Simulation summary

With r2SCAN + a Boltzmann size-effect model, we obtain for L12 ScGa3 (space group Pm-3m) ((001) top surface, current in that plane and perpendicular to [100], single crystal with fully diffuse surfaces) (remark: not checked against measurements; its bulk resistivity comes from a calculation that missed its lab check) a thin-film resistivity at 295 K (5 nm thick) of 21.7 μΩ cm, a thin-film resistivity at 295 K (10 nm thick) of 17.3 μΩ cm and a thin-film resistivity at 295 K (20 nm thick) of 14.9 μΩ cm.

With r2SCAN + a Boltzmann size-effect model, we obtain for C40 vanadium disilicide (space group P6_222) ((11-20) single crystal, transport along [0001], fully diffuse surface scattering (p = 0)) (remark: not checked against measurements; its bulk resistivity comes from a calculation that missed its lab check) a thin-film resistivity at 295 K (5 nm thick) of 42.3 μΩ cm, a thin-film resistivity at 295 K (10 nm thick) of 37.5 μΩ cm and a thin-film resistivity at 295 K (20 nm thick) of 35.4 μΩ cm.

With r2SCAN + a Boltzmann size-effect model, we obtain for CrB-type HfAl ((011) single crystal, transport along [100], fully diffuse surface scattering (p = 0)) (remark: not checked against measurements; its bulk resistivity comes from a calculation that missed its lab check) a thin-film resistivity at 295 K (5 nm thick) of 18.2 μΩ cm, a thin-film resistivity at 295 K (10 nm thick) of 16.0 μΩ cm and a thin-film resistivity at 295 K (20 nm thick) of 15.0 μΩ cm.

With PBEsol + a Boltzmann size-effect model, we obtain for NbRh (space group Pmma) ((011) single crystal, in-plane transport perpendicular to [01-1], fully diffuse surface scattering (p = 0)) (remark: not checked against measurements; its bulk resistivity comes from a calculation that missed its lab check; the lattice has imaginary phonons at 295 K in one or more functionals) a thin-film resistivity at 295 K (5 nm thick) of 60.2 μΩ cm, a thin-film resistivity at 295 K (10 nm thick) of 54.4 μΩ cm and a thin-film resistivity at 295 K (20 nm thick) of 51.6 μΩ cm.

Calculations on B19 MoRh (space group Pmma) ((010) single crystal, in-plane transport perpendicular to [100], fully diffuse surface scattering (p = 0)) with PBEsol + a Boltzmann size-effect model (remark: not checked against measurements; its bulk resistivity comes from a calculation that missed its lab check; the lattice has imaginary phonons at 295 K in one or more functionals) yield a thin-film resistivity at 295 K (5 nm thick) of 18.1 μΩ cm, a thin-film resistivity at 295 K (10 nm thick) of 14.6 μΩ cm and a thin-film resistivity at 295 K (20 nm thick) of 12.8 μΩ cm.

With r2SCAN + a Boltzmann size-effect model, we obtain for MgAlSi (space group Pnma) ((110) single crystal, in-plane transport perpendicular to [1-10], fully diffuse surface scattering (p = 0)) (remark: not checked against measurements; its bulk resistivity comes from a calculation that missed its lab check) a thin-film resistivity at 295 K (5 nm thick) of 25.6 μΩ cm, a thin-film resistivity at 295 K (10 nm thick) of 18.5 μΩ cm and a thin-film resistivity at 295 K (20 nm thick) of 14.4 μΩ cm.

Calculations on AuAl (space group P2_1/m) ((001) single crystal, transport along [010], fully diffuse surface scattering (p = 0)) with r2SCAN + a Boltzmann size-effect model (remark: not checked against measurements; its bulk resistivity comes from a calculation that missed its lab check) yield a thin-film resistivity at 295 K (5 nm thick) of 25.1 μΩ cm, a thin-film resistivity at 295 K (10 nm thick) of 20.1 μΩ cm and a thin-film resistivity at 295 K (20 nm thick) of 17.3 μΩ cm.

Calculations on L21 Ni2HfAl ((110) single crystal, in-plane transport perpendicular to [1-10], fully diffuse surface scattering (p = 0)) with r2SCAN + a Boltzmann size-effect model (remark: not checked against measurements; its bulk resistivity comes from a calculation that missed its lab check) yield a thin-film resistivity at 295 K (5 nm thick) of 43.8 μΩ cm, a thin-film resistivity at 295 K (10 nm thick) of 41.1 μΩ cm and a thin-film resistivity at 295 K (20 nm thick) of 39.8 μΩ cm.

Calculations on AuIn2 (space group Fm-3m) (averaged over orientations, single crystal with fully diffuse surfaces) with PBEsol + a Boltzmann size-effect model (remark: not checked against measurements; its bulk resistivity comes from a calculation that missed its lab check) yield a thin-film resistivity at 295 K (5 nm thick) of 18.0 μΩ cm, a thin-film resistivity at 295 K (10 nm thick) of 13.1 μΩ cm, a thin-film resistivity at 295 K (20 nm thick) of 10.3 μΩ cm and a thin-film resistivity at 295 K (50 nm thick) of 8.59 μΩ cm.

With RPBE + a Boltzmann size-effect model, we obtain for YNi2Ge2 (space group I4/mmm) (grain-boundary-free, perfectly rough surfaces (p = 0), orientationally averaged) (remark: not checked against measurements; its bulk resistivity comes from a calculation that missed its lab check) a thin-film resistivity at 295 K (5 nm thick) of 39.8 μΩ cm, a thin-film resistivity at 295 K (10 nm thick) of 33.3 μΩ cm, a thin-film resistivity at 295 K (20 nm thick) of 30.0 μΩ cm and a thin-film resistivity at 295 K (50 nm thick) of 28.1 μΩ cm.

With r2SCAN + a Boltzmann size-effect model, we obtain for WC-type molybdenum phosphide ((11-20) single crystal, in-plane transport perpendicular to [0001], fully diffuse surface scattering (p = 0)) (remark: not checked against measurements; its bulk resistivity comes from a calculation that missed its lab check) a thin-film resistivity at 295 K (5 nm thick) of 24.9 μΩ cm, a thin-film resistivity at 295 K (10 nm thick) of 18.8 μΩ cm and a thin-film resistivity at 295 K (20 nm thick) of 15.5 μΩ cm.

With r2SCAN + a Boltzmann size-effect model, we obtain for Li (space group Fm-3m) ((110) top surface, current along [1-10], single crystal with fully diffuse surfaces) a thin-film resistivity at 295 K (5 nm thick) of 20.7 μΩ cm, a thin-film resistivity at 295 K (10 nm thick) of 14.8 μΩ cm and a thin-film resistivity at 295 K (20 nm thick) of 11.7 μΩ cm.